According to DFT (r2SCAN), tetragonal Pd4Bi3 in I4/mmm has a reflectance (450 nm) of 52 %, a reflectance (550 nm) of 61 %, a reflectance (633 nm) of 67 % and a reflectance (650 nm) of 67 %.

At the DFT (r2SCAN) level, La2PtCu in Pmc21 shows a reflectance (450 nm) of 40 %, a reflectance (550 nm) of 52 %, a reflectance (633 nm) of 53 % and a reflectance (650 nm) of 54 %.

At the DFT (r2SCAN) level, tetragonal AgZn8 in I4/mmm shows a reflectance (450 nm) of 81 %, a reflectance (550 nm) of 89 %, a reflectance (633 nm) of 90 % and a reflectance (650 nm) of 90 %.

According to DFT (r2SCAN), rhombohedral LaMg2Au4Al in R-3m has a reflectance (450 nm) of 70 %, a reflectance (550 nm) of 62 %, a reflectance (633 nm) of 65 % and a reflectance (650 nm) of 65 %.

At the r²SCAN+rVV10 level, rhombohedral Ca3Te2 in R-3m shows a reflectance (450 nm) of 17 %, a reflectance (550 nm) of 20 %, a reflectance (633 nm) of 18 % and a reflectance (650 nm) of 17 %.

At the DFT (r2SCAN) level, tetragonal Zr4RhCu in I422 shows a reflectance (450 nm) of 55 %, a reflectance (550 nm) of 60 %, a reflectance (633 nm) of 62 % and a reflectance (650 nm) of 62 %.

According to DFT (r2SCAN), orthorhombic CaLa2Ru6P6 in Immm has a reflectance (450 nm) of 47 %, a reflectance (550 nm) of 42 %, a reflectance (633 nm) of 44 % and a reflectance (650 nm) of 44 %.

At the r²SCAN+rVV10 level, tetragonal Ba8Bi4O3 in I4/mmm shows a reflectance (450 nm) of 26 %, a reflectance (550 nm) of 27 %, a reflectance (633 nm) of 21 % and a reflectance (650 nm) of 20 %.

According to DFT (r2SCAN), orthorhombic BaAu10In in Pmmm has a reflectance (450 nm) of 48 %, a reflectance (550 nm) of 57 %, a reflectance (633 nm) of 62 % and a reflectance (650 nm) of 62 %.

According to DFT (r2SCAN), C15 LaOs2 in Fd-3m has a reflectance (450 nm) of 57 %, a reflectance (550 nm) of 65 %, a reflectance (633 nm) of 72 % and a reflectance (650 nm) of 73 %.

At the DFT (r2SCAN) level, triclinic Ag2Al3 in P-1 shows a reflectance (450 nm) of 73 %, a reflectance (550 nm) of 77 %, a reflectance (633 nm) of 80 % and a reflectance (650 nm) of 81 %.

According to DFT (r2SCAN), ThRh3 in Pm-3m has a reflectance (450 nm) of 17 %, a reflectance (550 nm) of 69 %, a reflectance (633 nm) of 72 % and a reflectance (650 nm) of 73 %.

At the DFT (r2SCAN) level, hexagonal ScZrN in P-6m2 shows a reflectance (450 nm) of 44 %, a reflectance (550 nm) of 52 %, a reflectance (633 nm) of 50 % and a reflectance (650 nm) of 50 %.

According to DFT (r2SCAN), β-Ta2H in C222 has a reflectance (450 nm) of 48 %, a reflectance (550 nm) of 50 %, a reflectance (633 nm) of 49 % and a reflectance (650 nm) of 49 %.

According to DFT (r2SCAN), tetragonal Sr2PtZn4Ge3 in P-4m2 has a reflectance (450 nm) of 57 %, a reflectance (550 nm) of 49 %, a reflectance (633 nm) of 50 % and a reflectance (650 nm) of 48 %.

At the DFT (r2SCAN) level, orthorhombic Mg6Au5Zn in Immm shows a reflectance (450 nm) of 88 %, a reflectance (550 nm) of 88 %, a reflectance (633 nm) of 87 % and a reflectance (650 nm) of 87 %.